formula  case  functional  remark  Voronoi spin population of the atom [electrons]  d contribution to the site's PAW-sphere spin magnetisation [electrons]
ferroelectric orthorhombic HfO2  Ta–Y complex (TaHf–YHf), charge -1, spin 1/2, about C1 symmetry, nucleus: Hf with 7 O at 2.03 to 2.24 Å, 3.39 Å from the atom with the most spin  HSE06  the electron may be partly the host's own  0.006  0.006